First-principles data

In the lab, TiO2 (I41/amd) shows an electronic permittivity of 6.25 (anatase, single crystal, from square of refractive index), a refractive index of 2.5 (anatase, visible light, approximate average value) and a size of the birefringence of 0.073 (anatase, at 589 nm). We ran r2SCAN+D3(BJ) on anatase (TiO2) and found that its lowest optical phonon frequency at Γ (imaginary shown as negative) is 143.4 cm^-1, its mean high-frequency relative permittivity is 6.007, its static refractive index n(0) averaged over directions is 2.451 and its Δn (ne − no) is -0.093.
We ran DFT (PBEsol) on Sr2CuAg3Te4 (space group C222, orthorhombic) and found that its average volume per atom is 25.7 Å3/atom.
We ran PET-OMat-S (machine-learned potential) on half-Heusler ZrPdGe and found that its bulk modulus K is 125 GPa.
When Cu2InGa (space group P4/mmm) is calculated with DFT (PBEsol) (remark: without LO-TO splitting), the maximum zone-center phonon frequency (no LO-TO splitting) is 169 cm^-1.
We ran DFT-LDA on BaMgTe2 (space group Cmcm, orthorhombic) and found that its harmonic mean of the directional hole effective masses is 0.404 m₀.
When K2ZnSiS4 (space group I-4, tetragonal) is calculated with r2SCAN+D3(BJ)-ATM (remark: doubtful), the harmonic mean of the directional hole effective masses is 1.285 m₀.
We ran hybrid DFT (HSE06) on Pt2Cu3 (space group R-3m) (+2.4% biaxial strain in the (0001) plane) and found that its theoretical band-gap energy is 0.00 eV.
We ran DFT (PBEsol) on Be2Zn4S2TeSe3 (space group C2, monoclinic) and found that its E_form is -0.68 eV per atom.
When ScTiS (space group P4/nmm, tetragonal) is calculated with DFT (r2SCAN), the average volume per atom is 18.1 Å3/atom.
When kotulskite (PdTe) (space group P63/mmc) (-0.75% uniaxial strain along [0001]) is calculated with DFT (r2SCAN), the average Poisson strain is 0.242 %.
We ran DFT (r2SCAN) on Al2RuCu (space group Fm-3m) (remark: without LO-TO splitting) and found that its maximum zone-center phonon frequency (no LO-TO splitting) is 328 cm^-1.
When CaTi2N3 (space group Immm) is calculated with DFT (r2SCAN), the a-axis length is 3.327 Å, the lattice constant b is 4.155 Å, the cell parameter along the c axis is 10.29 Å, the density is 4.153 g cm⁻³ and the average nearest-neighbor distance is 2.080 Å.